{"compound": "L11 PtCu", "space_group": "R-3m", "method": "PBE", "a-axis lattice constant [Å]": 2.735, "c-axis lattice parameter [Å]": 12.97, "mass density [g/cc]": 15.34, "average nearest-neighbor distance [Å]": 2.677, "minimum atomic pair distance r_min [Å]": 2.677, "measured": "a = 2.7, c = 12.9 Å (L1_1 (rhombohedral, ordered)); PtCu (hongshiite, R-3m): density = 15.63 g/cm³"}
{"compound": "W3Pd3SiGe2", "space_group": "P-6, No. 174", "method": "PET-OMat-S (machine-learned potential)", "remark": "doubtful: the cell and its end members may not have kept one structure", "mixing energy relative to WPdGe and WPdSi in the P-62m structure [meV/atom]": -8.346}
{"compound": "NbVO5 (100) surface", "space_group": "Pmn21, No. 31", "system": "film thickness 3.7 Å", "method": "r2SCAN", "CBM depth below vacuum [eV]": 4.70}
{"compound": "ScSbSe2Te", "space_group": "R3m, No. 160", "system": "free-standing 2D crystal, 1 layer thick", "method": "PBE+D3(BJ)", "remark": "doubtful", "E_vac − E_VBM [eV]": 5.98}